LDA gives NaCl-type MgO supercell (16 f.u.) with 2 Y substituting for Mg and 1 Mg vacancy (most favorable arrangement found, cell and ions relaxed, space group C2, referred to pseudo-cubic axes a ≤ b ≤ c) (remark: the same calculation in PBEsol on the r2SCAN+rVV10 structure missed its lab check) an optical permittivity along a of 3.38, an optical permittivity along b of 3.38 and an optical permittivity along c of 3.38. RPBE//rev-vdW-DF2 predicts that CH2CC adsorbed on Al-terminated D023-ZrAl3(110) (remark: the same calculation in rev-vdW-DF2 missed its lab check) has a formation energy (against CH4(g) and H2(g)) of 4.77 eV. HSE06 gives Ga on Al's site next to interstitial Cu in alpha-Al2O3 (R-3c) (charge +3, spin 1, about C1 symmetry, nucleus: Cu with 6 O at 1.90 to 1.92 Å and 1 Al at 2.28 Å, part of the defect and with the most spin) (remark: transition-metal guests' couplings missed their lab check; the orbital term is left out, and may be large) an axial ⁶³Cu hyperfine coupling b (A∥ = a + 2b) of -8.64 MHz. HSE06 + one-dimensional multiphonon theory gives N incorporated on the O sublattice in rutile GeO₂ (P4₂/mnm, tetragonal) (total magnetic moment 1 μB for q = +2 and 0 μB for q = +1, metastable configuration at q = +2) (remark: one charge is never the lowest (negative U); other routes probably dominate; such values missed their lab check badly, and real capture can be far faster) a direct multiphonon capture cross-section at 300 K (electron capture at charge +2) of 1.8e-16 cm², a direct multiphonon capture cross-section at 150 K (electron capture at charge +2) of 1e-16 cm², a direct multiphonon capture cross-section at 450 K (electron capture at charge +2) of 3.4e-16 cm², a direct multiphonon capture coefficient at 300 K (electron capture at charge +2) of 4e-09 cm³/s and an activation energy of the capture cross-section near 300 K (electron capture at charge +2) of 0.04 eV.